First-principles data

Formula & Symmetry & Method & Result \\
\hline
Zr2Nb & P4/nmm, no. 129 & GGA-PBEsol & mean density of states in a window of roughly ±0.4 eV centred on E_F 1.444 states/eV per atom \\
Mn2AgAuCu2Al2 & P-4m2, no. 115 & GGA-PBEsol & mass density 8.769 g/cc; average nearest-neighbor distance 2.634 Å; average distance between Au and its 8 nearest neighbours 2.637 Å; average distance between Ag and its 8 nearest neighbours 2.636 Å \\